Calculated properties

When NbCrTi₄Si₂C₈ [Pm] is calculated with r2SCAN, the average of the 4 shortest interatomic distances from the Cr site is 1.958 Å.
We ran r2SCAN on La₂Cr₂C₃ [C2/m] and found that its average of the 4 shortest interatomic distances from the Cr site is 1.961 Å.